Calculations on B substituting for Si at the metastable form of the coincidence interface of Si-terminated NiSi2(111) with O-terminated α-quartz SiO2(0001) (substituting for Si on the interface plane, one solute atom per 0.88 nm², matched at 7:4 surface cells, rotated by 19.1°, SiO2 strained by 2.4% and 2.4%) with r2SCAN (remark: not checked against measurements; an idealized interface, with no sites tried inside the SiO2; the partner has distorted; the clean interface may be only metastable) yield a segregation energy relative to a substitutional site in bulk NiSi2 (negative = favorable segregation) of -0.49 eV.